Crystal	Symmetry	Case	Theory	Remark	Result	observed
MgZn5S5Te	#156	neutral Zn vacancy defect (site 2 of 5), 48 atoms per supercell	HSE06	doubtful: the moment doesn't fit the electron count, so bands are partly filled on this k-mesh	calculated widest gap near the Fermi level 1.935 eV; calculated gap between filled and empty levels 0.000 eV; net spin moment of the cell 1 μB; largest spin moment on one atom 0.191 μB	-
chalcopyrite copper gallium telluride	#122	Sb on the Ga site, substitution level 1/10	r2SCANh	doubtful: the step to a band edge, which was taken from another method's bands, may not hold here	calculated widest gap near the Fermi level 1.301 eV; calculated gap between filled and empty levels 1.301 eV	undoped CuGaTe2 (chalcopyrite, I-42d): band gap 1.24 eV (direct)
Na2Mn3Cl8	#166	-	mBJ	-	calculated widest gap near the Fermi level 3.633 eV; calculated gap between filled and empty levels 3.633 eV	-
Ag3VSe4	#215	neutral Se-on-Ag antisite, 32 atoms per supercell	HSE12s	-	calculated widest gap near the Fermi level 0.796 eV; calculated gap between filled and empty levels 0.796 eV; net spin moment of the cell 1 μB; largest spin moment on one atom 1.141 μB	-